Computed values

cuprite copper(I) oxide, Ru in an interstitial position by r²SCAN (remark: the spin is unsure; a lower state may be missing; the guest may have taken a host atom's site) => number of unpaired spins in charge state 0 2, μ_Ru in the PAW sphere at defect charge state q = 0 1.61 Bohr magnetons
zinc-blende cadmium sulphide, Ti replacing Cd by r²SCAN (remark: the spin is unsure) => number of unpaired spins in charge state +2 0.0, number of unpaired spins in charge state +1 1, number of unpaired spins in charge state 0 2, μ_Ti in the PAW sphere at defect charge state q = +1 0.89 Bohr magnetons, μ_Ti in the PAW sphere at defect charge state q = 0 1.57 Bohr magnetons
InP (indium(III) phosphide), Ag replacing In by r2SCAN+rVV10 (remark: the spin is unsure) => number of unpaired spins in charge state -1 1, number of unpaired spins in charge state -2 0.0
Al7 Ga1 N8 (Cm), Zn replacing Ga, atomically ordered alloy by r²SCAN => number of unpaired spins in charge state 0 1, number of unpaired spins in charge state -1 0.0
alpha-aluminium fluoride (R3̄c), Ru in an interstitial position by r²SCAN (remark: the spin is unsure; a lower state may be missing; the guest may have taken a host atom's site) => number of unpaired spins in charge state +4 2, number of unpaired spins in charge state +3 1, μ_Ru in the PAW sphere at defect charge state q = +4 1.65 Bohr magnetons, μ_Ru in the PAW sphere at defect charge state q = +3 0.91 Bohr magnetons
B3 aluminium phosphide, Ni replacing Al by r²SCAN => number of unpaired spins in charge state 0 3, number of unpaired spins in charge state -1 2, μ_Ni in the PAW sphere at defect charge state q = 0 1.34 Bohr magnetons, μ_Ni in the PAW sphere at defect charge state q = -1 1.20 Bohr magnetons
Dy₂O₃ (dysprosia) (Ia3̄), S replacing O by r²SCAN (remark: 4f moments left out) => number of unpaired spins in charge state +6 0.0, number of unpaired spins in charge state +4 0.0, number of unpaired spins in charge state +2 0.0, number of unpaired spins in charge state 0 0.0, number of unpaired spins in charge state -1 1, μ_S in the PAW sphere at defect charge state q = -1 0.01 Bohr magnetons
rhombohedral BTO, Cu in an interstitial position by r²SCAN (remark: the spin is unsure; a lower state may be missing) => number of unpaired spins in charge state +3 0.0, number of unpaired spins in charge state +2 1, number of unpaired spins in charge state +1 0.0, μ_Cu in the PAW sphere at defect charge state q = +2 0.53 Bohr magnetons